Computed values

Zr2Si in I4/mcm, no. 140, point defect Ru_{Si}, substituted fraction x = 1/8 by HSE03 → density of states within about 0.4 eV of the Fermi level 0.614 states/eV per atom
UPS in P4/nmm by PBEsol+SOC (remark: doubtful) → density of states within about 0.4 eV of the Fermi level 1.384 states/eV per atom, largest spin moment on one atom 1.202 μB, largest orbital moment on one atom, in size 1.535 μB [observed: ordered moment = 1.6 μB (ZrSiS type, for U)]